Computed values

With DFT-r2SCAN, we obtain for elpasolite Cs2NaLuF6 a m_e* of 0.46 m0. With DFT-r2SCAN, we obtain for MgCu3Zn2 [P63/mmc] a formation energy per atom of -0.10 eV/atom. Calculations on YCu4In8 [I4/mmm] with DFT-r2SCAN yield a DOS at the Fermi level of 0.33 per eV per atom. With DFT-r2SCAN, we obtain for lanthanum mononitride [Pmmn, no. 59] a r²SCAN energy gap without spin-orbit interaction of 0.33 eV. Calculations on MgHfIrGa [F-43m, no. 216] with DFT-r2SCAN yield a formation energy per atom of -0.59 eV/atom. Calculations on V3Ni2Rh3 [Pmmm, no. 47] with DFT-r2SCAN yield a largest spin magnetic moment in an atom-centered sphere of 0.60 μB. Calculations on Au3ZnAl [Cmcm] with DFT-r2SCAN yield an imaginary part of the dielectric constant due to interband transitions at 0.5 eV of 51, an imaginary part of the dielectric constant due to interband transitions at 0.75 eV of 61, an imaginary part of the dielectric constant due to interband transitions at 1 eV of 30, an imaginary part of the dielectric constant due to interband transitions at 1.25 eV of 21, an imaginary part of the dielectric constant due to interband transitions at 1.5 eV of 22 and an imaginary part of the dielectric constant due to interband transitions at 2 eV of 14. With r2SCAN+rVV10, we obtain for Ba2Pt4SnBi3 [P-4m2, no. 115] an imaginary part of the dielectric constant due to interband transitions at 0.5 eV of 62, an imaginary part of the dielectric constant due to interband transitions at 0.75 eV of 35, an imaginary part of the dielectric constant due to interband transitions at 1 eV of 23, an imaginary part of the dielectric constant due to interband transitions at 1.25 eV of 17, an imaginary part of the dielectric constant due to interband transitions at 1.5 eV of 18 and an imaginary part of the dielectric constant due to interband transitions at 2 eV of 15.